First-principles data

DFT-HSE06 gives Ca2MgP2 (Pmc21) a calculated band-gap energy of 2.0 eV.

DFT-HSE06 predicts that CdCl2-type cadmium dibromide has a calculated band-gap energy of 4.0 eV. As measured, it has a band gap of 4.5 eV.

DFT-r2SCAN gives LiBC2N4 (Pc) a calculated band-gap energy of 5.4 eV.

DFT-r2SCAN predicts that NaCuAlF6 (P4mm) has a calculated band-gap energy of 1.2 eV.

r²SCAN+rVV10 gives Pb2PtI6 (P-1) a calculated band-gap energy of 1.2 eV.

rev-vdW-DF2 gives CaSbS2Br (C2/m) a calculated band-gap energy of 1.6 eV.

DFT-r2SCAN predicts that U3Si2C (P4/mbm) has a calculated band-gap energy of 0.0 eV.

DFT-r2SCAN predicts that ordered MgSe0.5S0.5 (R-3m) has a calculated band-gap energy of 2.7 eV.

r²SCAN+U predicts that BaTiF6 (barium fluorotitanate) (R-3m) has a calculated band-gap energy of 5.1 eV.

DD-r²SCANH gives KSi2BO6 (P1) a calculated band-gap energy of 9.1 eV.

DFT-r2SCAN predicts that CsAgF5 (P4/nmm) has a calculated band-gap energy of 0.2 eV.

DFT-r2SCAN gives ZrCoZnGa4 (P4/mmm) (NM calculation) a calculated band-gap energy of 0.0 eV.